Compound & Symmetry & Case & Theory & Surface energy [J/m²] \\
\hline
ZrTiCr$_{2}$Ge$_{2}$ & #31 & (112) face & r²SCAN & 1.79 \\